Computed values

compound, symmetry, system, functional, remark, result
one Ni atom on suspended single-layer 1H-WSe2 with a pair of neighbouring V_Se in the upper face, -, adatom site after deposition from below, r2SCAN+rVV10, -, q_Bader(Ni) 0.24 e; Hirshfeld moment on Ni 0.00 μ_B; net spin moment 0 μ_B; nearest-neighbor Ni–Se distance 2.20 Å; nearest-neighbor Ni–W distance 2.56 Å
"clean (010) face of orthorhombic NiSi (Pnma, shortest axis b)", -, "surface Ni atom (bonded to 4 Si, and to Br of the adsorbate; 0.2 Å above the adsorbate-free surface's top heavy atom) beside intact adsorbed HBr, coverage = 0.89/nm2", r2SCAN on r2SCAN+rVV10 geometries, "the thin slab distorts; the surface is metastable, as it has a lower form; at best metastable, as a reacted form is lower", "Ni Bader charge (ground state) -0.41 e; net Bader charge of the core-ionized nickel atom, core-hole charge included -0.02 e"
pristine NiAl (110) facet, -, "surface Ni atom (bonded to 6 Al and 4 Ni, and to P of the adsorbate; 0.1 Å above the adsorbate-free surface's top heavy atom) beside intact adsorbed PCl3, coverage = 1.08/nm2", r2SCAN on r2SCAN+rVV10 geometries, "at best metastable, as a reacted form is lower", "Ni Bader charge (ground state) -1.38 e; net Bader charge of the core-ionized nickel atom, core-hole charge included -0.66 e"
one Ni atom on suspended single-layer 1H-WS2 with one O substituting for S on the upper side, -, where the adatom comes to rest after approaching the upper face, r2SCAN+rVV10, -, q_Bader(Ni) 0.44 e; Hirshfeld moment on Ni 0.00 μ_B; net spin moment 0 μ_B; nearest-neighbor Ni–S distance 2.08 Å; nearest-neighbor Ni–W distance 2.44 Å
titanium tantalum nitride (TiTaN2), I41/amd, "vacancy-mediated migration of Ni, ordered alloy, substitutional on the N site, paired with a N vacancy", r2SCAN meta-GGA, -, "Q_Bader(Ni), lowest-energy state -1.43 e; m_Ni, lowest-energy state 0.0 μ_B; defect relaxation volume in the ground state 6.5 Å³; d_min(Ni-Ti) in the lowest-energy configuration 2.21 Å; d_min(Ni-Ta) in the lowest-energy configuration 2.30 Å"
an extra Ni atom in amorphous CaMgSi2O6, -, "charge +1, mean over cells", r2SCAN meta-GGA, a learned potential made the glass, "q_Bader(Ni) at the starting point of migration 0.72 e; M_tot at the migration IS 1 μ_B; nearest-neighbour distance of Ni in the initial state of migration 2.00 Å; E_strain(IS) of the amorphous host, migration 1.25 eV"
one Ni adatom on freestanding perfect 1H-MoS2 monolayer with the in-plane lattice expanded by 2% biaxially, -, at the relaxed adatom position, r2SCAN+rVV10, -, q_Bader(Ni) 0.42 e; Hirshfeld moment on Ni 0.00 μ_B; net spin moment 0 μ_B; nearest-neighbor Ni–S distance 2.11 Å; nearest-neighbor Ni–Mo distance 2.50 Å
cobalt silicide (CoSi2), Fm-3m, "vacancy-mediated migration of Ni, replacing cobalt, with a cobalt-site vacancy as its partner", r2SCAN meta-GGA, -, "Q_Bader(Ni), lowest-energy state -1.14 e; m_Ni, lowest-energy state 0.0 μ_B; defect relaxation volume in the ground state -3.0 Å³; d_min(Ni-Si) in the lowest-energy configuration 2.32 Å"
Ni interstitial in a-SiO2, -, "net charge +1, mean of the cells", r2SCAN meta-GGA, a learned potential made the glass, "Ni Bader charge, transition-state configuration of migration 0.79 e; total magnetic moment at the transition state of migration 1 μ_B; nearest-neighbour distance of Ni at the migration saddle point 1.97 Å; distortion energy of the amorphous matrix at the saddle point for migration 0.56 eV"
WN, Pm-3m, Ni on N's site, r2SCAN meta-GGA, -, Ni Bader charge -0.12 e; magnetic moment on the Ni atom 0.0 μ_B; defect relaxation volume 4.5 Å³; shortest Ni-N interatomic distance 2.24 Å; shortest Ni-W interatomic distance 2.48 Å
W2C, P-31m, "Ni migration by the vacancy mechanism, on W's site, paired with a vacancy of W", r2SCAN meta-GGA, -, "Q_Bader(Ni), lowest-energy state 0.28 e; m_Ni, lowest-energy state 0.0 μ_B; defect relaxation volume in the ground state -7.2 Å³; d_min(Ni-C) in the lowest-energy configuration 1.95 Å"
TiB2, P6/mmm, "Ni migration by the vacancy mechanism, on Ti's site, paired with a vacancy of Ti", r2SCAN meta-GGA, -, Bader charge on Ni at the saddle point 0.15 e; m_Ni at the TS 0.0 μ_B; transition-state relaxation volume 3.5 Å³; closest Ni-B contact in the saddle-point configuration 2.10 Å; closest Ni-Ti contact in the saddle-point configuration 2.55 Å
tantalum carbide (TaC), Fm-3m, Ni interstitial migration, r2SCAN meta-GGA, -, Bader charge on Ni at the saddle point -0.16 e; m_Ni at the TS 0.0 μ_B; transition-state relaxation volume 17.4 Å³; closest Ni-C contact in the saddle-point configuration 1.82 Å; closest Ni-Ta contact in the saddle-point configuration 2.13 Å